First-principles data

Task: estimate the LAK ΔSCF on r²SCAN geometries result for an In atom (with a share of the trapped electrons; neighbours O at 2.12, 2.14, 2.39 and 2.43 Å; nearest metal Ga at 2.64 Å; 1.92 Å from the defect) at an O vacancy (charge 0; the missing O was bonded to 1 In, 1 Ga and 2 Zn; nearest metals Ga at 1.5 Å, In at 1.9 Å, Zn at 2.4 Å, Zn at 2.5 Å and Zn at 3.6 Å) in amorphous InGaZnO4 of low density (5.24 g/cm³) (remark: not checked against measurements; a learned potential made the glass).
Answer: core-level In 3d binding-energy shift (relative to its element's mean in the defect-free film) 0.02 eV